DFT results

amorphous SiO2 with 4.1 OH per nm², reaction [C6H5O3P]H* + MoO2Cl2 → [C6H5O3P]MoO2Cl* + HCl at a full inhibitor layer of phenylphosphonic acid (bound by PhPO3H2 + OH* → PC6H6O3* + H2O; 3.4 per nm²), less one molecule per cell,, 1.45 nm² cell, gas at 10 Pa; transition-state theory on ωB97M-V//r2SCAN+rVV10 (remark: not checked against measurements; a chelated product may be lower; one patch of a glass that a learned potential made; the slab has a lower form; with estimated vibrations); log10(k_rev/s⁻¹) at 400 °C: 11.2
pristine Cu(111), tetrakis(dimethylamido)hafnium adsorbed on a full inhibitor layer of isopropanol (bound by iPrOH → C3H7O* + ½ H2; 3.4 per nm²), 1.48 nm² cell; transition-state theory on optB88-vdW//r2SCAN+rVV10 (remark: not checked against measurements; with estimated vibrations); lg(k_des/s⁻¹), molecular desorption, T = 150 °C: 10.5; lg(k_des/s⁻¹), molecular desorption, T = 250 °C: 12.2
bare TiN(100), reaction MoO2(acac)2 → C10H13MoO6* + H* (by C-H scission, with the H going to the surface's N; MoO2(acac)2 = bis(acetylacetonato)dioxomolybdenum), 1.78 nm² cell; r2SCAN+rVV10 (remark: crowded by its periodic images); dTS(H–N) of the bond formed in the reaction: 1.28 Å; dTS(C–H) of the bond cleaved in the reaction: 1.46 Å; lower bound on the saddle-point imaginary frequency: 1341 cm⁻¹
pristine Ru(0001), RuO4 adsorbed on a full inhibitor layer of 1-hexyne (bound by BuCCH → C6H9* + ½ H2; 6.3 per nm²), 1.57 nm² cell, gas at 10 Pa; transition-state theory on optB88-vdW//r2SCAN+rVV10 (remark: not checked against measurements; its electronic state is in doubt; the adsorbed precursor is ionized, so this holds only at about one per cell; with estimated vibrations); log10(θ) at adsorption-desorption equilibrium for the intact molecule, 250 °C, reactions ignored: -3.8
pristine Ir(111), reaction HfCp(NMe2)3 → C11H22HfN3* + H* (by C-H scission; HfCp(NMe2)3 = (cyclopentadienyl)tris(dimethylamido)hafnium), 1.02 nm² cell; r2SCAN+rVV10 (remark: not checked against measurements); reaction energy to the adsorbed products, relative to the separated reactants: -3.74 eV
a-HfO2 with an OH site density of 6.7 sites/nm², reaction O-[C6H12BO2]* + Hf(NMe2)4 → O-Hf(NMe2)3* + [C6H12BO2]NMe2 (Hf(NMe2)4 = tetrakis(dimethylamido)hafnium) at a full inhibitor layer of pinacolborane (bound by HBpin + H* → BC6H12O2* + H2; 3.3 per nm²), less one molecule per cell,, 1.19 nm² cell; optB88-vdW//r2SCAN+rVV10 (remark: not checked against measurements; from a constrained structure, not a true saddle; one patch of a glass that a learned potential made; the true top may be higher); transition-state energy referenced to the reactants at infinite separation: 0.20 eV; activation energy from the adsorbed state: 1.50 eV
β-Si3N4(0001) with 6.0 OH and 6.0 NH per nm², carrying the product of O-H* + Mo(PhEt)2 → O-Mo(PhEt)(PhEt·H)*, reaction Mo(PhEt)(PhEt·H)* + H2 → MoH(PhEt)(PhEt·H)* + H* (with that H on an atom that held the fragment), 1.50 nm² cell, gas at 10 Pa; transition-state theory on ωB97M-V//r2SCAN+rVV10 (remark: not checked against measurements; a lower path may exist; the reference surface relaxed to a lower form; the slab has a lower form; the surface rearranged as it relaxed); activation energy of the reaction from the adsorbed state, from the local Arrhenius slope at 250 °C: 1.07 eV; log10 of the forward rate constant from the adsorbed state (s⁻¹) at 250 °C: 0.5; log10 of the site-normalized forward reaction rate in s⁻¹ at 250 °C, treating the reaction as irreversible: -7.1
pristine W(110), tetrakis(dimethylamido)hafnium adsorbed on a full inhibitor layer of acetone (bound by acetone → C3H5O* + ½ H2; 4.7 per nm²), less one molecule per cell,, 1.48 nm² cell, gas at 10 Pa; transition-state theory on r2SCAN+rVV10 (remark: not checked against measurements; with estimated vibrations); log10(θ) at adsorption-desorption equilibrium for the intact molecule, 250 °C, reactions ignored: -6.9
Ge(100)-(2×1), with one H on each dimer atom, reaction Ge-H* + AsH3 → Ge-AsH2* + H2, 1.28 nm² cell; rev-vdW-DF2//r2SCAN+rVV10 (remark: r2SCAN+rVV10 missed its lab check on barriers; a lower path may exist); activation energy from the adsorbed state: 1.61 eV; transition-state energy referenced to the reactants at infinite separation: 1.42 eV
distorted bare cubic TaN(100) surface, reaction MoCl5 → MoCl4* + Cl* at a full inhibitor layer of butylphosphonic acid (bound by BuPO3H2 → PC4H10O3* + ½ H2; 5.2 per nm²), less one molecule per cell,, 1.54 nm² cell; optB88-vdW//r2SCAN+rVV10 (remark: not checked against measurements; its electronic state is in doubt; the ideal slab's distortion is peculiar to this cell; the reference layer relaxed to a lower form; the top may be a constrained point on the way into the layer); transition-state energy referenced to the reactants at infinite separation: -1.06 eV; ETS(inhibited) − ETS(uninhibited), each at its best site: 5.68 eV
pristine Mo(110), tricarbonyl(trimethylenemethane)ruthenium adsorbed on a full inhibitor layer of trimethoxy(propyl)silane (bound by Si(nPr)(OMe)3 → SiC5H13O2* + CH2O* + ½ H2; 2.0 per nm²), less one molecule per cell,, 1.54 nm² cell; r2SCAN+rVV10 (remark: the adsorbed molecule has taken so much charge that it has all but reacted); d_min(Ru_molecule–Mo_surface): 2.61 Å
amorphous MoO3 with 4.1 OH per nm² (a model of molybdenum's native oxide), reaction C2H3O2* + H2O → AcOH + OH* at a full inhibitor layer of acetic acid (bound by AcOH + OH* → C2H3O2* + H2O; 4.1 per nm²), 1.46 nm² cell; optB88-vdW//r2SCAN+rVV10 (remark: r2SCAN+rVV10 missed its lab check on layers' densities and losses; from a constrained structure, not a true saddle; one patch of a glass that a learned potential made); activation energy from the adsorbed state: 0.48 eV; transition-state energy referenced to the reactants at infinite separation: 0.06 eV
silicon (100) surface, 2×1 dimer reconstruction, with one chlorine atom on each dimer atom, reaction Cl* + MoOCl4 → MoOCl5* (bound by one of its O in the place of that Cl), 1.18 nm² cell; HSE06-D3(BJ)//r2SCAN+rVV10 (remark: not checked against measurements); reaction energy to the adsorbed products, relative to the separated reactants: 0.09 eV
wurtzite CoO(0001) with 5.7 bridging OH per nm² (a model of cobalt's native oxide), carrying the product of Ru(tmm)(CO)3 → C7H5O3Ru* + H* (by C-H scission, and then H2O leaves to the gas, taking the surface's OH with it), H2 adsorbed, 1.40 nm² cell, gas at 10 Pa; transition-state theory on optB88-vdW//r2SCAN+rVV10 (remark: not checked against measurements; the precursor's own reaction is doubtful; this method nearly closes the oxide's gap); log10(θ) at adsorption-desorption equilibrium for the intact molecule, 250 °C, reactions ignored: -8.2